With r²SCAN with HSE06 band edges, we obtain for TaN on InGaP2(001) (remark: this method failed a lab check: a barrier's change between two contacts on one III–V crystal; this method failed a lab check: a barrier's change between two nitrides or other such compounds on Si or Ge) an electron barrier of 0.89 eV and a hole barrier of 0.85 eV.

With r²SCAN+rVV10 with HSE06 band edges, we obtain for Ni(001) on an AlF$_{3}$(11−20) (rhombohedral trifluoride type) substrate an electron barrier of 3.00 eV.

With HSE06 with spin–orbit coupling, we obtain for In$_{0.0625}$Al$_{0.75}$Ga$_{0.1875}$N/GaN on GaN(0001) (remark: this method failed a lab check: barrier for holes) a hole barrier from the first layer into the second of -0.440 eV.

Calculations on I-4 InPS4(100) on P63mc InN(11-20) with r²SCAN+rVV10 yield a work of separation of 0.60 J/m², a shortest distance across of 1.69 Å and an interface dipole of 1.22 eV.

With r²SCAN, we obtain for the interface between crystalline IrRu and a-Al$_{2}$O$_{3}$, interfacial oxygen 2 nm⁻² (remark: a learned potential made the glass) a work function of the parted electrode of 5.742 eV and a unrelaxed work of separation of 1.673 J/m².

With r²SCAN+rVV10, we obtain for tetragonal FePt(100) grown on rhombohedral Sb$_{2}$TeSe$_{2}$(0001) (remark: this method failed a lab check: work of separation) a work of separation of 1.72 J/m².

Calculations on the L12 CuAu$_{3}$(110)/tetragonal CuGaSe$_{2}$(110) interface with r²SCAN+rVV10 with HSE06 band edges (remark: this method failed a lab check: a barrier's change between two metals on one substrate) yield an electron barrier of 0.66 eV and a hole barrier of 0.70 eV.

With r²SCAN+rVV10, we obtain for hexagonal La(0001) grown on trigonal BaMg$_{2}$Sb$_{2}$(0001) a shortest distance across of 3.28 Å and an interface dipole of 0.14 eV.

With r²SCAN+rVV10, we obtain for tetragonal Fe$_{2}$B(001) grown on cubic PtAl(100) a work of separation of 3.52 J/m², a shortest distance across of 2.18 Å and a contact potential of 0.76 eV.

Calculations on crystalline Pt3Ir on amorphous ZrO2 with 2 O/nm² between them with r²SCAN (remark: a learned potential made the glass) yield a work function of the parted electrode of 6.164 eV and a unrelaxed work of separation of 2.033 J/m².

Calculations on the interface between Co$_{3}$Ni and a-ZrO$_{2}$ with r²SCAN (remark: a learned potential made the glass; this method failed a lab check: effective work function on HfO₂) yield an effective work function of 4.316 eV.

Calculations on AuCu3 on AlGaN2(10-10) with r²SCAN with HSE06 band edges (remark: this method failed its lab check) yield an electron barrier of 2.15 eV and a hole barrier of 2.04 eV.

Calculations on the orthorhombic GeS(001)/monoclinic ScTaO$_{4}$(010) heterointerface with r²SCAN+rVV10 with HSE06 band edges yield a valence offset (film less substrate) of 2.82 eV and a conduction offset (film less substrate) of -1.28 eV.

With r²SCAN, we obtain for Al-doped PdSi(001)/Si(111) interface (Al on Si site) (0.65×10¹⁴ cm⁻²) (remark: an idealized interface; this method failed its lab check) a segregation energy (from the interior of Si) of -1.99 eV, a segregation energy (from the interior of PdSi) of -0.13 eV and a shift of the electron barrier (doped less clean) of 0.02 eV.

Calculations on hexagonal TaSi$_{2}$(10-10) grown on cubic InSb(110) with r²SCAN+rVV10 (remark: this method failed a lab check: work of separation) yield a work of separation of 1.70 J/m².

With r²SCAN+rVV10, we obtain for I-42m Cu2CdSnTe4(101) on Pnma BaH2(100) a work of separation of 1.01 J/m², a shortest distance across of 1.56 Å and an interface dipole of 1.14 eV.

With r²SCAN+rVV10 with dielectric-dependent hybrid r²SCAN band edges, we obtain for the chalcopyrite MgGeP$_{2}$(001)/cubic ZnSe(100) heterointerface (remark: not checked against measurements) a valence offset (film less substrate) of 0.07 eV and a conduction offset (film less substrate) of -0.41 eV.

With r²SCAN+rVV10 with HSE06 band edges, we obtain for a vertical PtSeTe/HfSe$_{2}$ heterostructure of monolayers (remark: unreliable, as it has next to no gap) an electron barrier from the lower sheet into the upper of 0.930 eV.

Calculations on In in place of Si at the interface of SiO2 on Si(111), abrupt model (1.95×10¹⁴ per cm²) with r²SCAN (remark: includes band bending; an idealized interface; this method failed its lab check) yield a potential step from the dopant (rise of SiO2's bands against Si's) of 0.13 eV.

Calculations on a vertical PdS$_{2}$/MoSeTe heterostructure of monolayers with r²SCAN+rVV10 yield a binding energy of 16.93 meV/Å², a spacing of 3.496 Å and an interface dipole of 0.067 eV.

With r²SCAN, we obtain for the interface between largely disordered AlSr and a-Al$_{2}$O$_{3}$, interfacial oxygen 7 nm⁻² (remark: a learned potential made the glass) a work function of the parted electrode of 3.131 eV.

With r²SCAN with HSE06 band edges, we obtain for a film of PdPb$_{2}$ on GaN(000-1) (remark: this method failed its lab check) an electron barrier of 2.08 eV and a hole barrier of 1.07 eV.

Calculations on CsCl-type PrHg(111) grown on cubic Ir(111) with r²SCAN+rVV10 yield a work of separation of 3.27 J/m², a shortest distance across of 2.57 Å and a contact potential of -2.99 eV.

Calculations on the interface between crystalline NbTiN$_{2}$ and a-HfO$_{2}$, interfacial oxygen 7 nm⁻² with r²SCAN with HSE06 band edges (remark: a learned potential made the glass; doubtful) yield a hole barrier of 2.766 eV.

Calculations on the orthorhombic BaCeO$_{3}$(010)/defect chalcopyrite ZnAl$_{2}$Te$_{4}$(100) heterointerface with r²SCAN+rVV10 with HSE06 band edges yield a valence offset (film less substrate) of 1.24 eV and a conduction offset (film less substrate) of 2.94 eV.

With r²SCAN+rVV10, we obtain for tetragonal Pr$_{2}$O$_{2}$Te(101) grown on monoclinic HfSe$_{3}$(101) a work of separation of 0.55 J/m², a shortest distance across of 3.04 Å and an interface dipole of -2.36 eV.

Calculations on the trigonal CaCd$_{2}$P$_{2}$(0001)/orthorhombic Sb$_{2}$S$_{3}$(100) heterointerface with r²SCAN+rVV10 with HSE06 band edges yield a valence offset (film less substrate) of 1.03 eV and a conduction offset (film less substrate) of 0.86 eV.

Calculations on the interface between Pb$_{3}$W and a-Al$_{2}$O$_{3}$ with r²SCAN (remark: a learned potential made the glass) yield a work function of the parted electrode of 3.934 eV and a unrelaxed work of separation of 0.272 J/m².

With r²SCAN+rVV10, we obtain for In(101) on a LaGaO$_{3}$(010) (orthorhombic perovskite type) substrate a spacing of 1.79 Å.

Calculations on cubic MgS(100) grown on orthorhombic BaAu$_{2}$P$_{4}$(111) with r²SCAN+rVV10 yield a work of separation of 0.61 J/m², a shortest distance across of 2.34 Å and an interface dipole of -0.01 eV.

With r²SCAN+rVV10 with HSE06 band edges, we obtain for the cubic InSb(110)/tetragonal MgF$_{2}$(110) heterointerface a valence offset (film less substrate) of 6.42 eV and a conduction offset (film less substrate) of -3.12 eV.

Calculations on skutterudite IrAs$_{3}$(110) grown on orthorhombic BaGeO$_{3}$(001) with r²SCAN+rVV10 yield a work of separation of 0.63 J/m², a shortest distance across of 2.02 Å and an interface dipole of 1.66 eV.